Formula & Space group & Case & Functional & Remark & Result \\
\hline
fluorosilicate glass (SiOF) with 7% F (modelled as Si36F8O68) & - & reaction Si-O + HF → Si-F + H-O of one molecule with one Si-O bond, at the bond with the lowest transition state found & r2SCAN+rVV10 & barely checked against measurements; the glass is a bond-switching model; probably about 0.2 eV too low, to judge by coupled cluster on molecules; the attacked bond doesn't fully break & barrier to reaction from the molecule's energetically most favourable state beside the bond 1.01 eV \\
indium gallium zinc oxide & #10 & Ga-site Au, Ga and Zn ordered in rows, charge +1, spin 1/2, about Cs symmetry, nucleus: Zn with 4 O at 1.95 to 2.00 Å, 2.0 Å from the atom with the most spin, mean of 2 alike & HSE & - & spin-up minus spin-down electron count in the atom's Voronoi cell 0.010 electrons; s-orbital spin population in the atom's PAW sphere -0.003 electrons; spin-up minus spin-down p occupation in the atom's PAW sphere -0.001 electrons; d-orbital spin population in the atom's PAW sphere 0.013 electrons \\
amorphous In-Ga-Zn oxide (In:Ga:Zn = 2:1:2) & - & O atom (bonded to 3 In at 2.08 to 2.11 Å), defect-free, quenched sample 2 & HSE06 on r2SCAN geometries & such values missed their lab check; a learned potential made the glass; the sign means little, as η is near 1 & nuclear quadrupole coupling constant C_Q of ¹⁷O -4.00 MHz \\
the reaction Ru(PhEt)(chd)* → Ru(chd)* + PhEt* on Ru(0001) precovered with 0.6 PhEt per nm² & - & 1.59 nm² cell, PhEt: ethylbenzene, chd: 1,3-cyclohexadiene & RPBE//rev-vdW-DF2 & DFT didn't follow the whole path; the reactant is unbound in this method, so this means little & activation energy from the adsorbed reactant 1.33 eV \\
short-circuited Ru(0001)/Hf$_{0.5}$Zr$_{0.5}$O$_2$(111)/Ru(0001) capacitor with a polar Pca2_1 film & - & ordered alloy, 6 cation layers thick, Ru (hcp) strained to the film's in-plane lattice, single down-polarized domain, abrupt interfaces, polarization zero at cubic fluorite, top interface enriched by 1/4 O per topmost cation & LDA on r2SCAN+rVV10 geometries & not checked against measurements & electric field across the film thickness (negative when opposing the polarisation) 0.8 MV/cm \\
clean β-Ga$_2$O$_3$(010) & - & reaction Ga(acnac)* + Hacnac(g) → Ga(acnac)2* + H* (on O) (acnac = 4-iminopent-2-en-2-olate) at a top Ga atom (originally bonded to 3 O), surface area of 1.37 nm² per cell & ωB97M-V//r2SCAN+rVV10 & not checked against measurements; the surface is metastable, as it has a lower form & reaction energy of ligand uptake -2.72 eV \\
rutile TiO$_2$/SiO$_2$ (100) superlattice & - & 1 and 1 cation planes in turn, stress-free, space group Cmmm, the ideal rutile cell's axes & r2SCAN+rVV10 & not checked against measurements & length of lattice vector a 4.413 Å; b-axis lattice constant 4.413 Å; c lattice parameter 2.787 Å; cell volume divided by the number of formula units 27.13 Å³; maximum deviation of the cell angles from 90° 0.6 degrees \\
appearance of H⁺ from gaseous AlHF$_2$ under electron impact (co-products: AlF$_2$ + 2 e⁻) & - & - & r2SCAN-D4//ωB97X-D3(BJ) & not checked against measurements & thermochemical threshold at 0 K 17.07 eV \\
Sn/θ-TaN(0001) (single adatom, clean Ta-terminated surface) & - & - & transition-state theory on rev-vdW-DF2 & the same calculation in r2SCAN+rVV10 missed its lab check on barriers & rate constant k$_{hop}$(25 °C) per path, easiest direction 1.6e+09 s⁻¹; rate constant k$_{hop}$(100 °C) per path, easiest direction 6.7e+09 s⁻¹; rate constant k$_{hop}$(250 °C) per path, easiest direction 3.3e+10 s⁻¹; rate constant k$_{hop}$(400 °C) per path, easiest direction 8.1e+10 s⁻¹ \\
(111) titanium monosilicide surface & #62 & outer planes as cut: Ti/Ti/Si/Ti at depths of 0.0/0.3/0.5/0.7 Å, axes: 6.5 × 3.6 × 5.0 Å & optB88-vdW//rev-vdW-DF2 & not checked against measurements & E$_{surf}$ (at mid-range chemical potentials) 2.7 J/m² \\
hydroxylated wurtzite ZnO(0001) with 5.6 bridging OH per nm², in which 1.8 OH per nm² have been swapped for Cl & - & surface area of 1.08 nm² per cell & rev-vdW-DF2//r2SCAN+rVV10 & a rebuilt layer, which a real surface needn't reach; the polar slab has an unscreened field & E$_{vac}$(modified) − E$_{vac}$(unmodified), each relative to the potential deep in the slab 1.30 eV \\
adlayer of PhMe on Mo(110) & - & in-plane cell area 1.12 nm² & rev-vdW-DF2 & not checked against measurements; a forced packing, past saturation & average E$_{ads}$ at 3.6 adsorbates/nm², negative for exothermic adsorption -1.19 eV \\